DD-PBE0 on HSE06 geometries predicts that interstitial O in hexagonal La2O3 [P-3m1] (charge -1, spin 1/2, about C2h symmetry) (remark: this charge is never the stable one) has an integrated spin density summed over all La sites of -0.01 electrons and an integrated spin density summed over all O sites of 1.01 electrons.